formula; space group; case; theory; result
D019 Ir3W; -; +1.6% biaxial strain in the (11-20) plane; LDA; density of states within about 0.2 eV of the Fermi level 0.564 states/eV per atom
orthorhombic Mo2PtRh; Cmmm; -; SCAN+rVV10; "density of states within about 0.2 eV of the Fermi level 0.601 states/eV per atom; mean Fermi velocity 5.282 10⁵ m/s"
CoPdAu2Sn4; C2/m; -; SG4; density of states within about 0.2 eV of the Fermi level 0.528 states/eV per atom
trigonal C2Nb3Sn2Ti; P3m1; -; GGA-PBEsol; "density of states within about 0.2 eV of the Fermi level 0.530 states/eV per atom; shear modulus (Hill average) 82.95 GPa; Young's modulus (Hill average) 212.7 GPa; elastic constant C11 249.5 GPa; elastic constant C12 77.78 GPa; elastic constant C13 142.1 GPa"